Computed values

| crystal | space group | case | theory | remark | result |
|---|---|---|---|---|---|
| antipolar o-HfO₂ (100) film (Pbca, freestanding, 6 cation layers thick) | - | Miller indices refer to a 10.0 × 5.2 × 5.0 Å cell, 1 O per 26 Å² cell on each surface replaced by 2 F each | LDA on r2SCAN+rVV10 geometries | not checked against measurements | surface energy γ (mean of both faces, relative to the crystal and free HF and H2O at 0 K) 0.5 J m⁻²; E_form referenced to monoclinic P21/c bulk and free molecular HF and H₂O at 0 K 178.9 meV per cation; parent bulk phase energy with the monoclinic (P21/c) bulk set to zero 28.9 meV per cation; reaction energy relative to the bare film per O replaced by 2 F, consuming HF and releasing H₂O (negative if favorable) -2.658 eV; vacuum-level difference ΔE_vac between the two sides (absolute value) 0.00 eV |
| slab model of the orthorhombic Pca21 Hf₀.₅Zr₀.₅O₂ (100) surface (free-standing, 6 cation layers) | - | polarization along c, alternating Hf and Zr planes, 1 O replaced by NH per 26 Å² cell on each surface | r2SCAN+rVV10 | not checked against measurements | surface energy γ (mean of both faces, relative to the crystal and free NH3 and H2O at 0 K) 2.5 J m⁻²; E_form referenced to monoclinic P21/c bulk and free molecular NH₃ and H₂O at 0 K 711.2 meV per cation; parent bulk phase energy with the monoclinic (P21/c) bulk set to zero 38.7 meV per cation; reaction energy ΔE per replacement of O with NH on the pristine film, consuming NH₃ and releasing H₂O (negative if favourable) 1.053 eV |
| a free-standing (010) film of 4 cation layers cut from antipolar orthorhombic (Pbca) ZrO2 | - | indexed on a 10.1 × 5.3 × 5.1 Å cell, bare | r2SCAN+rVV10 | not checked against measurements | surface energy γ (mean of both faces) 1.9 J m⁻²; ΔE vs. bulk monoclinic (P21/c) 793.8 meV per cation; parent bulk phase energy with the monoclinic (P21/c) bulk set to zero 21.0 meV per cation; vacuum-level difference ΔE_vac between the two sides (absolute value) 0.00 eV |
| cubic RuAl(320) slab | Pm-3m, no. 221 | unreconstructed, vicinal to (110), most stable step-edge termination (PBEsol, mid-range chemical potentials), lowest-coordinated atom 8-fold Al, excess of 0.5 Al atoms per period relative to bulk plus terraces | LDA on rescaled PBEsol geometries | not checked against measurements | surface energy γ (chemical potentials midway between the pure elements' limits) 2.4 J m⁻² |